Computed values

Formula & Theory & ΔEv (film relative to the substrate) [eV] & ΔEc (film relative to the substrate) [eV] \\
\hline
Pnma TcP3(100) on Pmc21 AlGaN2(010) [wurtzite (10-10)] & r²SCAN+rVV10 with HSE06 band edges & 2.35 & -1.08 \\
cubic CdS(110)/tetragonal CuAlS₂(110) & r²SCAN+rVV10 with HSE06 band edges & -0.767 & -1.79 \\